Relaxed structures from a DFT study of interstitial O near the interface of HfO2 on Si(001)

They can include metastable forms and reference structures, such as a clean host or a free molecule. Learned potentials proposed many of the starting structures, and made any amorphous part.

A periodic cell (H4Hf39O91Si104), relaxed in r2SCAN:
238
Lattice="10.8885 0 0 0 10.8885 0 -0.3885 -0.5417 31.6355" pbc="T T T"
O 1.33 9.351 0.164
O 1.155 4.123 0.297
Si 7.636 8.365 0.393
Si 0.16 10.483 0.399
Si 5.336 10.668 0.44
Si 2.37 3.05 0.557
Si 7.44 3.19 0.719
Si 5.83 5.006 0.719
Si 10.847 5.183 0.654
Si 2.383 8.213 0.694
Si 1.217 1.304 1.704
Si 9.319 9.482 1.687
Si 6.524 1.336 1.813
Si 9.283 4.027 1.935
Si 3.964 4.113 1.901
Si 6.704 6.793 1.929
Si 3.91 9.487 1.905
Si 1.125 6.742 1.966
Si 8.004 -0.012 3.098
Si 2.539 0.012 3.193
Si 10.711 2.606 3.154
Si 5.279 8.122 3.244
Si 10.62 8.156 3.197
Si 5.21 2.664 3.258
Si 2.582 5.442 3.263
Si 8.05 5.468 3.319
Si 9.341 1.304 4.543
Si 1.188 4.018 4.528
Si 1.146 9.518 4.528
Si 6.664 9.524 4.527
Si 3.875 1.324 4.62
Si 6.617 4.056 4.574
Si 3.903 6.8 4.626
Si 9.385 6.81 4.661
Si 5.29 -0.033 5.916
Si 10.689 -0.036 5.925
Si 2.523 2.699 5.949
Si 7.996 2.688 5.909
Si 10.761 5.404 5.93
Si 2.514 8.167 5.924
Si 7.985 8.175 5.945
Si 5.262 5.412 5.953
Si 1.159 1.334 7.284
Si 6.636 1.332 7.293
Si 3.897 4.055 7.316
Si 9.365 4.055 7.262
Si 1.202 6.775 7.312
Si 6.63 6.798 7.284
Si 3.908 9.506 7.268
Si 9.347 9.507 7.32
Si 2.549 -0.018 8.615
Si 10.71 2.706 8.643
Si 8.012 5.433 8.608
Si 5.253 8.14 8.638
Si 7.987 -0.022 8.678
Si 5.273 2.69 8.66
Si 2.557 5.422 8.69
Si 10.71 8.133 8.663
Si 3.883 1.325 10.007
Si 9.362 1.357 10.011
Si 1.177 4.048 10.034
Si 6.659 4.089 9.972
Si 3.936 6.783 10.036
Si 9.351 6.759 10.021
Si 1.214 9.506 9.985
Si 6.598 9.494 10.018
Si -0.128 0 11.332
Si 8.018 2.757 11.342
Si 5.225 -0.032 11.378
Si 2.542 2.681 11.393
Si 5.307 5.404 11.374
Si 10.72 5.415 11.403
Si 7.944 8.094 11.358
Si 2.565 8.157 11.364
Si 6.581 1.434 12.622
Si 9.356 9.503 12.579
Si 3.939 4.039 12.72
Si 1.242 6.777 12.721
Si 1.195 1.328 12.792
Si 9.366 4.064 12.791
Si 6.624 6.735 12.804
Si 3.884 9.491 12.789
Si 7.993 0.056 13.802
Si 10.692 8.16 13.95
Si 5.271 2.702 14.13
Si 2.65 5.42 14.09
Si 5.223 8.092 14.142
Si 2.545 -0.025 14.192
Si -0.124 2.731 14.166
Si 7.997 5.376 14.199
Si 6.692 9.604 15.145
Si 9.244 1.326 15.302
Si 9.472 6.775 15.397
Si 1.122 9.427 15.429
Si 1.318 4.093 15.511
Si 3.966 1.308 15.564
Si 6.598 4.029 15.6
Si 3.923 6.73 15.635
Si 8.123 8.351 16.424
Si 10.331 -0.279 16.561
Si 5.565 -0.006 16.742
Si 0.34 5.872 16.695
Si 1.983 7.624 16.655
Si 7.687 2.302 16.784
Si 2.916 2.966 16.894
Si 5.146 5.209 17.094
O 9.188 9.489 17.2
O 6.643 1.117 17.331
O 6.982 7.648 17.305
O 4.041 4.018 17.571
O 5.016 9.895 17.949
O 10.587 0.437 18.025
H 8.386 2.851 17.974
H 2.151 8.047 18.063
O -0.026 5.419 18.202
O 2.363 2.337 18.303
O 5.734 5.764 18.519
Hf 5.974 8.008 19.004
Hf 9.23 10.233 19.313
O 7.717 8.986 19.379
Hf 0.998 1.402 19.466
O 3.913 7.911 19.547
O 1.674 10.307 19.535
Hf 3.686 10.016 19.692
O 10.584 2.855 19.793
O 8.553 6.144 19.812
O 8.098 0.915 19.886
O 4.329 1.08 19.918
Hf 10.097 4.873 19.937
O 5.974 3.017 20.04
Hf 3.937 3.179 20.165
O 10.109 8.754 20.324
O 2.47 4.584 20.41
Hf 6.825 4.961 20.433
O 5.498 9.742 20.606
O 8.509 3.78 20.658
O 6.502 7.131 20.721
O 10.488 0.385 20.782
Hf 6.25 0.911 20.77
O 4.804 5.079 21.019
O 2.064 1.967 21.095
Hf 3.335 6.652 21.102
Hf 8.353 7.857 21.15
Hf 9.218 2.019 21.371
O 0.341 5.291 21.507
O 1.518 7.662 21.538
Hf 0.878 9.607 21.478
O 2.974 10.052 21.615
O 7.651 9.872 21.864
O 7.334 1.933 22.195
O 3.962 2.946 22.202
Hf 1.677 3.887 22.194
O 4.431 7.653 22.329
O 9.158 6.38 22.384
O 6.904 4.935 22.479
O 5.242 0.493 22.609
O -0.151 2.773 22.578
Hf 3.21 0.853 22.757
Hf 5.688 9.12 22.759
O 2.985 5.489 22.87
O 10.265 8.791 22.898
Hf 0.167 6.789 22.98
O 1.151 -0.097 23.219
Hf 4.99 4.58 23.177
O 7.428 7.946 23.218
O 9.2 0.741 23.427
Hf 8.616 9.698 23.726
O 2.019 2.407 23.775
O 0.848 5.061 24.042
Hf 7.872 5.995 24.018
Hf 0.093 1.445 24.134
Hf 6.811 1.455 24.122
O 5.792 3.14 24.325
O 1.626 7.767 24.302
O 3.428 10.319 24.365
O 6.692 10.324 24.362
O 5.829 5.915 24.537
O 3.111 1.91 24.585
O 9.943 6.65 24.823
O 5.115 8.482 24.77
Hf 2.574 6.056 24.948
O 3.706 4.418 24.994
O 8.535 4.389 25.227
Hf 1.712 9.576 25.267
O 0.256 2.85 25.553
O 5.284 1.19 25.658
O 8.86 9.609 25.715
O 0.777 0.4 25.775
O 8.026 1.513 25.774
Hf 10.515 4.796 25.772
O 7.701 7.038 25.837
Hf 4.822 10.166 25.899
Hf 4.32 2.925 26.088
Hf 5.725 7.159 26.128
O 3.658 6.865 26.482
O 1.419 5.669 26.552
Hf 9.455 7.769 26.578
O 0.384 8.705 26.714
O 3.065 9.515 26.796
Hf 7.802 3.248 26.917
O 5.866 3.981 26.938
O 6.252 9.126 27.08
O 2.62 2.696 27.346
Hf 8.041 -0.178 27.37
Hf 0.524 1.819 27.382
O 9.807 3.376 27.38
O 9.915 5.981 27.512
O 9.868 0.489 27.851
O 4.537 0.291 27.984
O 7.17 1.637 28.086
Hf 2.404 6.668 28.148
O 6.151 6.65 28.127
O 8.968 8.89 28.221
O 1.474 0.219 28.547
O 7.83 4.289 28.748
O 3.727 5.255 28.675
Hf -0.025 9.711 28.701
Hf 3.156 9.936 28.847
Hf 5.85 4.796 28.926
Hf 10.173 4.622 29.024
O 1.652 8.457 29.008
O 0.603 2.967 29.079
O 4.811 2.915 29.155
Hf 2.605 3.577 29.171
O 1.26 5.354 29.194
O 4.33 8.342 29.192
Hf 6.327 8.406 29.19
O 6.973 10.348 29.227
Hf 5.681 1.115 29.326
O 7.513 7.36 30.503
O 10.237 10.264 30.515
O 4.397 -0.122 30.64
O 2.712 2.353 30.762
O 5.4 5.033 30.842
H 7.334 2.308 30.894
O 9.779 5.109 30.904
H 2.659 7 31.178
O 6.042 8.959 31.598

A periodic cell (H4Hf39O91Si104), relaxed in r2SCAN:
238
Lattice="10.8885 0 0 0 10.8885 0 -0.3885 -0.5417 31.6355" pbc="T T T"
O 1.326 9.355 0.164
O 1.179 4.126 0.301
Si 7.632 8.364 0.39
Si 0.16 10.491 0.411
Si 5.336 10.672 0.436
Si 2.395 3.055 0.572
Si 7.446 3.203 0.715
Si 5.836 5.024 0.729
Si 10.872 5.187 0.662
Si 2.384 8.223 0.696
Si 1.227 1.31 1.709
Si 9.318 9.483 1.687
Si 6.527 1.345 1.805
Si 9.293 4.035 1.933
Si 3.974 4.126 1.917
Si 6.713 6.801 1.944
Si 3.914 9.493 1.906
Si 1.137 6.749 1.976
Si 8.003 -0.007 3.094
Si 2.544 0.016 3.197
Si 10.717 2.612 3.155
Si 5.282 8.129 3.25
Si 10.622 8.159 3.2
Si 5.219 2.668 3.262
Si 2.59 5.45 3.276
Si 8.062 5.473 3.324
Si 9.343 1.308 4.54
Si 1.191 4.024 4.532
Si 1.149 9.522 4.529
Si 6.666 9.532 4.529
Si 3.88 1.33 4.622
Si 6.625 4.06 4.576
Si 3.908 6.808 4.635
Si 9.391 6.815 4.668
Si 5.291 -0.028 5.92
Si 10.689 -0.032 5.924
Si 8 2.69 5.911
Si 10.764 5.406 5.935
Si 2.514 8.172 5.928
Si 7.986 8.179 5.946
Si 2.526 2.702 5.951
Si 5.267 5.415 5.955
Si 1.159 1.336 7.283
Si 6.638 1.336 7.295
Si 3.898 4.058 7.317
Si 9.367 4.057 7.265
Si 1.204 6.778 7.316
Si 6.631 6.801 7.286
Si 3.908 9.511 7.271
Si 9.347 9.51 7.32
Si 2.546 -0.016 8.616
Si 10.709 2.707 8.644
Si 8.011 5.434 8.609
Si 5.251 8.141 8.639
Si 7.986 -0.021 8.679
Si 5.272 2.692 8.661
Si 2.557 5.424 8.691
Si 10.707 8.135 8.664
Si 3.88 1.327 10.006
Si 9.361 1.358 10.012
Si 1.175 4.048 10.033
Si 6.656 4.09 9.972
Si 3.934 6.784 10.037
Si 9.349 6.76 10.021
Si 1.21 9.508 9.985
Si 6.595 9.494 10.019
Si -0.133 -0.002 11.334
Si 8.014 2.757 11.341
Si 5.219 -0.032 11.376
Si 2.538 2.682 11.393
Si 5.303 5.404 11.375
Si 10.716 5.414 11.402
Si 7.939 8.092 11.357
Si 2.558 8.157 11.362
Si 6.575 1.433 12.618
Si 9.35 9.499 12.579
Si 3.933 4.04 12.721
Si 1.237 6.775 12.72
Si 1.19 1.329 12.79
Si 9.36 4.064 12.79
Si 6.62 6.734 12.805
Si 3.876 9.49 12.786
Si 7.982 0.051 13.797
Si 10.683 8.151 13.95
Si 5.266 2.701 14.126
Si 2.643 5.42 14.092
Si 5.212 8.088 14.137
Si 2.537 -0.025 14.188
Si -0.13 2.732 14.164
Si 7.992 5.373 14.201
Si 6.676 9.599 15.138
Si 9.234 1.324 15.291
Si 9.464 6.769 15.405
Si 1.115 9.421 15.421
Si 1.307 4.098 15.513
Si 3.958 1.31 15.558
Si 6.591 4.026 15.601
Si 3.919 6.728 15.638
Si 8.1 8.341 16.418
Si 10.317 10.6 16.54
Si 5.551 -0.009 16.735
Si 0.335 5.874 16.711
Si 1.979 7.624 16.653
Si 7.679 2.296 16.78
Si 2.908 2.968 16.885
Si 5.142 5.206 17.101
O 9.165 9.487 17.18
O 6.633 1.112 17.318
O 6.962 7.648 17.308
O 4.027 4.022 17.573
O 4.998 9.896 17.945
O 10.575 0.423 18.002
H 8.378 2.84 17.97
H 2.152 8.055 18.058
O -0.013 5.43 18.225
O 2.349 2.329 18.283
O 5.735 5.756 18.528
Hf 5.97 7.997 19.024
Hf 9.21 10.225 19.282
Hf 0.978 1.395 19.44
O 7.71 8.971 19.385
O 1.663 10.287 19.504
O 3.902 7.896 19.551
O 10.539 2.828 19.718
Hf 3.67 10.004 19.674
O 8.577 6.146 19.841
O 8.057 0.891 19.861
O 4.31 1.069 19.916
O 5.95 3.014 20.033
Hf 10.109 4.848 19.954
Hf 3.909 3.176 20.171
O 10.113 8.73 20.245
Hf 6.819 4.963 20.439
O 2.455 4.566 20.463
O 8.485 3.775 20.631
O 5.477 9.734 20.6
O 6.516 7.129 20.739
O 10.473 0.367 20.758
Hf 6.222 0.915 20.761
O 2.071 1.97 21.04
O 4.796 5.071 21.023
Hf 3.317 6.619 21.101
Hf 8.393 7.846 21.163
Hf 9.176 2.005 21.33
Hf 0.845 9.548 21.417
O 0.327 5.259 21.542
O 1.5 7.63 21.533
O 2.936 10.076 21.604
O 7.621 9.865 21.855
O 7.297 1.947 22.183
O 3.993 2.918 22.219
Hf 1.661 3.813 22.286
O 4.411 7.661 22.309
O 9.129 6.328 22.423
O -0.22 2.778 22.469
O 6.882 4.935 22.491
O 5.232 0.485 22.618
Hf 3.206 0.868 22.712
Hf 5.695 9.105 22.719
O 10.14 8.71 22.778
O 3.004 5.488 22.894
Hf 0.152 6.762 22.984
O 1.055 -0.341 23.241
Hf 4.976 4.581 23.181
O 7.401 7.948 23.232
O 9.191 0.728 23.351
O 1.999 2.228 23.655
Hf 8.59 9.714 23.711
Hf 0.181 1.358 23.94
Hf 7.838 5.999 24.029
Hf 6.786 1.485 24.109
O 0.872 5.085 24.069
O 1.634 7.797 24.31
O 5.843 3.216 24.375
O 6.68 10.353 24.373
O 3.309 -0.23 24.472
O 5.759 5.977 24.535
O 4.979 8.592 24.743
O 9.961 6.691 24.846
Hf 2.619 6.098 24.944
O 3.63 4.321 24.995
O -0.258 2.892 25.224
O 8.499 4.488 25.315
Hf 1.655 9.624 25.271
O 5.178 1.286 25.595
O 0.763 0.513 25.74
O 8.864 9.643 25.705
O 7.974 1.527 25.774
Hf 10.549 4.888 25.81
O 7.69 7.11 25.814
Hf 4.779 10.258 25.902
O 0.995 3.19 25.951
Hf 5.722 7.272 26.1
Hf 4.433 3.038 26.199
O 3.726 6.849 26.486
O 1.435 5.861 26.557
Hf 9.44 7.804 26.575
O 0.346 8.807 26.714
O 3.053 9.525 26.79
Hf 7.87 3.275 26.929
O 5.933 4.061 26.983
O 6.243 9.201 27.053
Hf 8.036 -0.148 27.351
O 9.848 3.378 27.417
Hf 0.565 1.792 27.466
O 2.801 2.662 27.452
O 9.926 6.026 27.544
O 9.866 0.497 27.867
O 4.548 0.315 27.985
O 7.166 1.658 28.082
O 6.191 6.707 28.094
Hf 2.472 6.704 28.161
O 8.946 8.903 28.23
O 1.472 0.231 28.574
O 3.792 5.268 28.669
Hf -0.046 9.713 28.716
O 7.882 4.317 28.777
Hf 3.164 9.945 28.841
Hf 10.233 4.647 29.035
Hf 5.926 4.867 28.967
O 1.652 8.48 29.002
O 0.675 2.989 29.11
O 4.914 2.968 29.214
Hf 2.681 3.604 29.212
O 1.321 5.376 29.187
O 4.327 8.336 29.155
Hf 6.341 8.435 29.185
O 6.984 10.369 29.231
Hf 5.7 1.135 29.339
O 7.496 7.353 30.497
O 10.227 10.279 30.53
O 4.396 -0.135 30.628
O 2.769 2.36 30.792
H 7.355 2.317 30.896
O 5.401 5.096 30.868
O 9.821 5.131 30.909
H 2.659 7.011 31.177
O 6.042 8.962 31.589

A periodic cell (H4Hf39O91Si104), relaxed in r2SCAN:
238
Lattice="10.8885 0 0 0 10.8885 0 -0.3885 -0.5417 31.6355" pbc="T T T"
O 1.341 9.351 0.15
O 1.218 4.173 0.276
Si 7.642 8.379 0.382
Si 0.163 10.472 0.393
Si 5.378 10.722 0.441
Si 2.403 3.066 0.569
Si 7.45 3.188 0.733
Si 5.821 4.979 0.726
Si 10.878 5.197 0.663
Si 2.404 8.223 0.683
Si 1.226 1.308 1.682
Si 9.333 9.472 1.692
Si 6.552 1.345 1.851
Si 9.311 4.026 1.926
Si 3.981 4.102 1.94
Si 6.7 6.794 1.897
Si 3.937 9.506 1.876
Si 1.152 6.755 1.973
Si 8.026 -0.019 3.11
Si 2.555 0.016 3.174
Si 10.726 2.601 3.15
Si 5.287 8.127 3.227
Si 10.636 8.155 3.203
Si 5.229 2.658 3.291
Si 2.593 5.445 3.276
Si 8.058 5.472 3.295
Si 9.361 1.3 4.547
Si 1.196 4.016 4.529
Si 1.163 9.525 4.521
Si 6.673 9.517 4.524
Si 3.879 1.315 4.626
Si 6.637 4.066 4.577
Si 3.92 6.807 4.625
Si 9.389 6.805 4.653
Si 5.296 -0.043 5.916
Si 10.707 -0.037 5.926
Si 8.011 2.688 5.908
Si 10.763 5.399 5.927
Si 2.524 8.17 5.92
Si 7.993 8.17 5.942
Si 2.531 2.696 5.951
Si 5.276 5.418 5.953
Si 1.169 1.333 7.288
Si 6.644 1.33 7.287
Si 3.907 4.055 7.311
Si 9.374 4.051 7.266
Si 1.208 6.774 7.304
Si 6.64 6.797 7.288
Si 3.916 9.502 7.272
Si 9.357 9.504 7.314
Si 2.556 -0.022 8.616
Si 10.717 2.702 8.645
Si 8.019 5.428 8.609
Si 5.259 8.136 8.641
Si 7.994 -0.026 8.672
Si 5.28 2.687 8.655
Si 2.562 5.42 8.683
Si 10.715 8.128 8.659
Si 3.89 1.323 10.004
Si 9.366 1.352 10.009
Si 1.184 4.046 10.031
Si 6.663 4.083 9.97
Si 3.939 6.778 10.035
Si 9.358 6.755 10.019
Si 1.217 9.502 9.983
Si 6.604 9.491 10.017
Si -0.127 -0.007 11.331
Si 8.02 2.751 11.34
Si 5.229 -0.035 11.374
Si 2.546 2.678 11.39
Si 5.31 5.397 11.372
Si 10.725 5.41 11.401
Si 7.948 8.088 11.355
Si 2.565 8.152 11.361
Si 6.583 1.429 12.62
Si 9.357 9.495 12.578
Si 3.941 4.034 12.719
Si 1.244 6.771 12.72
Si 1.196 1.325 12.787
Si 9.367 4.059 12.788
Si 6.627 6.728 12.801
Si 3.885 9.486 12.783
Si 7.989 0.045 13.799
Si 10.691 8.149 13.95
Si 5.274 2.696 14.128
Si 2.652 5.415 14.088
Si 5.222 8.084 14.134
Si 2.545 -0.029 14.185
Si -0.125 2.726 14.162
Si 7.998 5.368 14.2
Si 6.684 9.594 15.142
Si 9.238 1.32 15.292
Si 9.47 6.766 15.402
Si 1.124 9.42 15.42
Si 1.315 4.093 15.506
Si 3.963 1.304 15.558
Si 6.598 4.021 15.603
Si 3.928 6.725 15.633
Si 8.11 8.338 16.424
Si 10.328 10.601 16.541
Si 5.551 -0.019 16.739
Si 0.346 5.871 16.701
Si 1.99 7.622 16.65
Si 7.682 2.288 16.782
Si 2.914 2.966 16.882
Si 5.148 5.205 17.1
O 9.181 9.481 17.183
O 6.631 1.106 17.322
O 6.973 7.649 17.319
O 4.032 4.021 17.564
O 4.998 9.881 17.945
O 10.585 0.43 18.002
H 8.383 2.833 17.97
H 2.17 8.048 18.056
O -0.003 5.424 18.213
O 2.352 2.329 18.279
O 5.737 5.755 18.529
Hf 5.97 7.999 19.03
Hf 9.23 10.218 19.282
Hf 1.004 1.382 19.442
O 7.718 8.974 19.393
O 1.662 10.279 19.501
O 3.902 7.881 19.576
Hf 3.666 9.996 19.682
O 8.088 0.887 19.835
O 10.586 2.838 19.76
O 8.584 6.16 19.832
O 4.323 1.061 19.888
Hf 10.121 4.867 19.947
O 5.96 3.016 20.017
Hf 3.923 3.169 20.184
O 10.121 8.732 20.277
Hf 6.823 4.962 20.431
O 2.467 4.555 20.474
O 8.505 3.78 20.594
O 5.483 9.723 20.598
Hf 6.243 0.909 20.726
O 6.516 7.128 20.743
O 10.485 0.367 20.766
O 4.808 5.059 21.045
O 2.08 1.951 21.056
Hf 3.337 6.612 21.142
Hf 8.392 7.845 21.159
Hf 9.229 2.02 21.313
O 0.339 5.251 21.543
Hf 0.847 9.567 21.464
O 1.511 7.634 21.572
O 2.918 10.1 21.601
O 7.632 9.886 21.872
O 7.35 1.956 22.1
O 3.999 2.895 22.22
Hf 1.668 3.784 22.28
O 4.406 7.685 22.33
O 9.125 6.332 22.405
O 6.9 4.94 22.477
O 5.266 0.498 22.587
O -0.231 2.793 22.553
Hf 3.233 0.861 22.744
Hf 5.693 9.131 22.73
O 10.153 8.704 22.809
O 3.029 5.416 22.94
Hf 0.149 6.737 22.99
Hf 5.028 4.5 23.219
O 7.409 7.966 23.249
O 0.99 -0.295 23.288
O 9.155 0.781 23.442
O 2.026 2.215 23.678
Hf 8.62 9.711 23.704
Hf 7 1.5 24.039
Hf 7.83 6.002 24.016
Hf 0.192 1.465 24.103
O 0.849 5.016 24.061
O 5.994 3.147 24.276
O 1.599 7.7 24.333
O 3.32 10.361 24.311
O 6.654 10.41 24.386
O 5.738 5.959 24.518
O 9.916 6.645 24.83
O 5.05 8.569 24.764
Hf 2.597 5.982 24.945
O 3.687 4.272 25.157
O 8.526 4.399 25.206
Hf 1.646 9.561 25.223
O 4.239 1.405 25.34
O 0.24 2.852 25.553
O 8.834 9.61 25.694
O 0.783 0.416 25.811
O 8.091 1.526 25.807
Hf 10.494 4.794 25.771
Hf 4.784 10.27 25.832
O 5.632 1.398 25.919
O 7.646 7.032 25.85
Hf 5.672 7.228 26.108
O 1.389 5.65 26.547
O 3.628 6.865 26.476
Hf 4.291 3.06 26.551
Hf 9.402 7.772 26.57
O 0.342 8.7 26.718
O 3.069 9.53 26.751
Hf 7.785 3.287 26.881
O 5.948 4.211 26.91
O 6.201 9.211 27.05
Hf 8.005 -0.13 27.325
Hf 0.46 1.833 27.386
O 2.444 2.754 27.438
O 9.768 3.403 27.367
O 9.877 6 27.514
O 9.829 0.484 27.866
O 4.479 0.371 27.953
O 7.157 1.713 28.085
Hf 2.308 6.665 28.101
O 6.094 6.742 28.131
O 8.894 8.902 28.211
O 1.429 0.229 28.567
O 3.649 5.266 28.641
Hf -0.066 9.715 28.687
O 4.751 2.971 28.805
O 7.826 4.348 28.776
Hf 3.126 9.95 28.769
Hf 5.853 4.902 28.904
Hf 10.047 4.645 29.039
O 1.647 8.465 28.972
O 0.471 2.987 29.143
O 6.935 -0.444 29.194
Hf 2.429 3.658 29.246
O 1.172 5.394 29.211
Hf 6.352 8.491 29.186
Hf 5.639 1.171 29.296
O 4.377 8.478 29.268
O 7.48 7.354 30.49
O 10.205 10.228 30.514
O 4.461 0 30.673
O 2.769 2.409 30.769
O 5.319 4.894 30.813
H 7.279 2.303 30.893
O 9.766 5.137 30.941
H 2.666 6.997 31.166
O 6.1 9.026 31.591

A periodic cell (H4Hf39O91Si104), relaxed in r2SCAN:
238
Lattice="10.8885 0 0 0 10.8885 0 -0.3885 -0.5417 31.6355" pbc="T T T"
O 1.329 9.34 0.155
O 1.229 4.177 0.277
Si 7.632 8.357 0.378
Si 0.15 10.46 0.404
Si 5.367 10.698 0.431
Si 2.392 3.05 0.602
Si 7.442 3.176 0.728
Si 5.811 4.966 0.714
Si 10.876 5.189 0.666
Si 2.393 8.212 0.686
Si 1.211 1.294 1.7
Si 9.322 9.454 1.694
Si 6.541 1.33 1.841
Si 9.307 4.011 1.923
Si 6.691 6.776 1.895
Si 3.928 9.493 1.877
Si 3.978 4.095 1.951
Si 1.146 6.745 1.98
Si 8.016 -0.031 3.107
Si 2.551 0.004 3.18
Si 10.715 2.591 3.16
Si 5.282 8.114 3.226
Si 10.63 8.145 3.208
Si 5.229 2.647 3.291
Si 2.59 5.438 3.284
Si 8.054 5.458 3.292
Si 9.35 1.287 4.55
Si 1.191 4.007 4.533
Si 1.159 9.514 4.525
Si 6.667 9.506 4.524
Si 3.877 1.306 4.628
Si 6.636 4.053 4.578
Si 3.917 6.8 4.629
Si 9.384 6.793 4.654
Si 5.294 -0.052 5.918
Si 10.703 -0.046 5.928
Si 8.007 2.678 5.912
Si 10.76 5.391 5.93
Si 2.522 8.162 5.924
Si 7.99 8.16 5.942
Si 2.529 2.687 5.952
Si 5.275 5.408 5.953
Si 1.167 1.324 7.289
Si 6.641 1.321 7.289
Si 3.905 4.047 7.311
Si 9.373 4.042 7.268
Si 1.206 6.766 7.306
Si 6.638 6.788 7.288
Si 3.914 9.494 7.275
Si 9.355 9.494 7.315
Si 2.555 -0.028 8.618
Si 10.717 2.695 8.646
Si 8.019 5.422 8.611
Si 5.26 8.128 8.641
Si 7.994 -0.033 8.673
Si 5.279 2.68 8.656
Si 2.562 5.413 8.684
Si 10.715 8.122 8.661
Si 3.89 1.317 10.005
Si 9.367 1.345 10.01
Si 1.185 4.04 10.031
Si 6.663 4.077 9.971
Si 9.358 6.749 10.02
Si 3.94 6.771 10.035
Si 1.217 9.496 9.985
Si 6.606 9.484 10.016
Si -0.125 -0.012 11.334
Si 8.023 2.746 11.34
Si 5.233 -0.04 11.373
Si 2.547 2.673 11.39
Si 5.312 5.393 11.373
Si 10.727 5.405 11.4
Si 2.569 8.147 11.361
Si 7.951 8.084 11.355
Si 6.588 1.423 12.619
Si 9.358 9.492 12.581
Si 3.943 4.029 12.719
Si 1.247 6.767 12.718
Si 1.198 1.321 12.788
Si 9.371 4.056 12.788
Si 6.631 6.725 12.802
Si 3.89 9.483 12.782
Si 7.993 0.044 13.805
Si 10.696 8.146 13.95
Si 5.279 2.69 14.124
Si 2.653 5.411 14.086
Si 5.23 8.085 14.134
Si 2.551 -0.031 14.182
Si -0.122 2.724 14.164
Si 8.005 5.367 14.199
Si 6.69 9.593 15.151
Si 9.244 1.319 15.298
Si 9.478 6.765 15.404
Si 1.131 9.419 15.416
Si 1.319 4.089 15.507
Si 3.969 1.301 15.555
Si 6.603 4.017 15.595
Si 3.931 6.726 15.624
Si 8.129 8.345 16.427
Si 10.344 10.604 16.546
Si 1.997 7.624 16.648
Si 5.554 -0.017 16.747
Si 0.355 5.871 16.701
Si 7.685 2.29 16.786
Si 2.922 2.961 16.879
Si 5.149 5.205 17.081
O 9.201 9.484 17.19
O 6.634 1.108 17.325
O 6.997 7.661 17.329
O 4.035 4.025 17.549
O 10.615 0.428 18.007
H 8.385 2.839 17.972
O 5 9.892 17.963
H 2.178 8.054 18.053
O 0.012 5.429 18.216
O 2.372 2.316 18.276
O 5.748 5.763 18.501
Hf 5.972 8.019 19.021
Hf 9.252 10.229 19.291
O 7.719 9.009 19.401
Hf 1.015 1.398 19.453
O 3.9 7.878 19.586
O 1.674 10.289 19.551
Hf 3.673 9.995 19.713
O 8.111 0.898 19.835
O 10.614 2.856 19.776
O 8.605 6.175 19.829
O 4.343 1.05 19.936
O 5.98 3.016 20.001
Hf 10.138 4.879 19.954
Hf 3.954 3.164 20.203
O 10.119 8.75 20.316
Hf 6.848 4.972 20.368
O 2.495 4.567 20.489
O 8.518 3.783 20.578
O 5.484 9.707 20.622
Hf 6.279 0.865 20.744
O 6.526 7.135 20.705
O 10.499 0.389 20.782
O 2.114 1.98 21.045
O 4.833 5.068 21.013
Hf 3.335 6.611 21.143
Hf 8.38 7.858 21.161
Hf 9.229 2.033 21.341
O 0.36 5.294 21.536
Hf 0.855 9.591 21.498
O 1.533 7.66 21.599
O 2.956 10.081 21.651
O 7.603 9.943 21.895
O 7.343 1.935 22.11
O 4.07 2.897 22.241
Hf 1.661 3.816 22.278
O 4.443 7.641 22.329
O 6.97 5.036 22.401
O 9.162 6.386 22.405
O 5.277 0.491 22.633
O -0.246 2.836 22.564
Hf 3.231 0.892 22.73
Hf 5.689 9.122 22.761
O 10.181 8.76 22.863
O 3.055 5.38 22.978
Hf 0.167 6.778 23.006
Hf 5.131 4.559 23.13
O 7.419 7.99 23.227
O 1.049 -0.267 23.301
O 9.185 0.794 23.436
O 2.001 2.23 23.615
Hf 8.616 9.759 23.724
Hf 6.848 1.507 24.036
Hf 7.87 6.033 24.02
Hf 0.2 1.486 24.109
O 0.819 5.057 24.054
O 6.21 3.3 24.204
O 1.66 7.711 24.371
O 3.319 -0.204 24.485
O 5.801 6.03 24.467
O 6.639 10.374 24.468
O 4.939 8.618 24.745
O 9.923 6.675 24.838
Hf 2.586 5.969 24.974
O 8.55 4.441 25.23
O 4.164 4.471 25.165
Hf 1.669 9.594 25.269
O 2.862 3.813 25.41
O 5.104 1.478 25.599
O 0.283 2.868 25.576
O 8.858 9.63 25.708
O 0.747 0.422 25.822
O 7.986 1.504 25.782
Hf 10.499 4.805 25.788
O 7.645 7.092 25.835
Hf 4.824 10.352 25.859
Hf 5.658 7.281 26.072
O 3.64 6.841 26.494
O 1.327 5.764 26.572
Hf 9.414 7.778 26.569
Hf 4.286 2.939 26.662
O 0.347 8.739 26.724
Hf 7.786 3.26 26.84
O 3.086 9.532 26.767
O 5.949 4.111 26.946
O 6.207 9.206 27.045
Hf 8.016 -0.147 27.326
Hf 0.449 1.821 27.416
O 9.761 3.389 27.362
O 9.832 5.997 27.525
O 2.431 2.58 27.605
O 4.511 0.381 27.926
O 9.821 0.471 27.892
O 7.145 1.683 28.066
Hf 2.317 6.643 28.128
O 6.084 6.712 28.09
O 8.891 8.884 28.22
O 1.418 0.193 28.596
O 3.624 5.183 28.622
Hf -0.066 9.693 28.711
O 4.775 2.921 28.831
O 7.821 4.324 28.788
Hf 3.132 9.939 28.77
Hf 5.851 4.876 28.891
Hf 9.994 4.64 29.045
O 1.659 8.453 28.987
O 6.939 -0.479 29.199
O 0.409 2.979 29.183
O 1.146 5.385 29.217
Hf 6.357 8.454 29.164
Hf 5.674 1.143 29.317
Hf 2.366 3.628 29.309
O 4.382 8.454 29.252
O 7.467 7.324 30.486
O 10.184 10.22 30.53
O 4.448 -0.036 30.655
O 2.76 2.369 30.807
O 5.302 4.885 30.803
H 7.273 2.285 30.887
O 9.755 5.137 30.955
H 2.656 6.986 31.169
O 6.092 9.003 31.593
